Simulation summary

With scalar-relativistic r²SCAN, we obtain for a pair of neutral Ga and Ir atoms in vacuum (lowest electronic state found) a HOMO energy at 1.4 Å of -4.56 eV, a HOMO energy at 1.5 Å of -4.33 eV, a HOMO energy at 1.6 Å of -4.98 eV, a HOMO energy at 1.8 Å of -5.19 eV, a HOMO energy at 2 Å of -4.96 eV and a HOMO energy at 2.2 Å of -4.94 eV.

Calculations on an O atom (bonded to 3 Zn; 3.35 Å from the defect) at an O vacancy holding one H (charge +1; as H on metal; the missing O was bonded to 1 In, 1 Ga and 2 Zn; nearest metals Ga at 1.8 Å, Zn at 2.0 Å, Zn at 2.4 Å, In at 2.6 Å and Zn at 3.5 Å) in amorphous oxide with a metal composition of In:Ga:Zn = 2:1:3 with r2SCAN meta-GGA (remark: not checked against measurements; a learned potential made the glass; without the cell's charged background, about 0.2 eV higher per unit of positive charge; with the core hole its sign may differ) yield an initial-state oxygen 1s core-electron binding energy minus its mean value in the film without defects of -0.14 eV and a ΔE_B(O 1s, initial state) with respect to the same site in the defect-free cell of 0.01 eV.

Calculations on initially bare Ni(111), after adsorbing 9.6 Cl per nm² (0.62 nm² cell) with r²SCAN+rVV10 (remark: from a provisional projection) yield a mean ICOHP of the intact Ni–Ni back bonds before modification, for surface Ni bonded to 1 Cl of the added atoms of -1.09 eV and a bond-averaged ICOHP for intact back bonds from surface Ni with 1 added Cl to neighboring Ni, after modification of -1.04 eV.

Calculations on the interstitial-substitutional B-P pair (P on the Cu site) in copper [Fm-3m, #225] (108-site supercell, 3.40 Å apart, sharing 3 host neighbours, B beside 6 Cu) with r2SCAN meta-GGA yield a change in relaxation volume upon pair formation of 0.7 Å^3, a largest displacement among the host lattice atoms of 0.23 Å, a net Bader charge of boron of -0.26 e, a shortest B-Cu interatomic distance of 1.92 Å, a net Bader charge of phosphorus of -0.55 e and a shortest P-Cu interatomic distance of 2.45 Å.

With r²SCAN+rVV10, we obtain for the Ge adatom defect in free-standing monolayer WS2 (2H phase) (remark: not checked against measurements) a formation energy when neutral (from diamond-structure Ge) of 2.89 eV.

Calculations on Si-substituted Pbca ZrO2 (antipolar orthorhombic), Si/(all cations) = 6.25% (stress-free, one quasi-random Zr30Si2O64 cell) with r²SCAN+rVV10 yield a Si effective coordination number of 4.7, a d_mean(Si), bond length of 1.761 Å, a Zr effective coordination number of 6.7, a d_mean(Zr), bond length of 2.145 Å, an O effective coordination number of 3.2 and a d_mean(O), bond length of 2.097 Å.

With r²SCAN-D4/SMD//B3LYP-D4, we obtain for the aqueous cleavage of the Si-O bond of Si(OH)2F-OSiH3 (a cluster model of SiO2) by water (helped by acetic acid) (3 further explicit waters, etchant at 1 mol/L, associative path) (remark: this method missed its lab check) a maximum Gibbs energy rise from the reactants or any minimum to a later transition state at 25 °C of 50.5 kJ mol⁻¹ and a decadic logarithm of the Eyring–Polanyi rate per bond in s⁻¹ at 25 °C with etchant at 1 mol dm⁻³ of 4.0.

Calculations on HCl on Cl-precovered Rh(111) (4.0 Cl/nm²) (1.01 nm² cell) with rev-vdW-DF2 (remark: an adsorbed state may be short-lived) yield a shortest adsorbate-to-substrate Cl–Rh bond distance of 2.64 Å and an intra-adsorbate Cl–H bond length of 1.31 Å.

With r²SCAN+rVV10//rev-vdW-DF2, we obtain for MoOCl(ads) → MoO(ads) + Cl(ads) on Si-terminated tetragonal MoSi2(112) (remark: this method puts whole depositions too far uphill) a reaction energy E_rxn, non-interacting separate adsorbates of 0.14 eV.

With ωB97M-V//ωB97X-D3(BJ), we obtain for gaseous Bi(OMe)3 (name: trimethoxobismuth) a bismuth 6p content of the orbital containing the added electron in the relaxed negative ion of 78 %, an oxygen 2p content of the orbital containing the added electron in the relaxed negative ion of 18 % and an RMS radius of the excess-electron orbital in the relaxed anion of 2.0 Å.

With PBE0-D3(BJ), we obtain for the gas-phase reaction Sb(NCO)3 → Sb(NCO)2 + NCO (remark: not checked against measurements) a DH_298 (bond dissociation enthalpy) of 326.1 kJ mol⁻¹ and a reaction entropy at 298 K and 1 bar of 159 J/(mol K).

Calculations on Er substituting for Y in YAG (YAG) [Ia-3d, #230] (with the pure elements as reservoirs) with r²SCAN with HSE06 band edges (remark: the guest's 4f shell is frozen; not checked against measurements) yield an E_form (E_F at midgap) of 0.10 eV and a favored charge state for the Fermi level at the gap center of 0.00 e.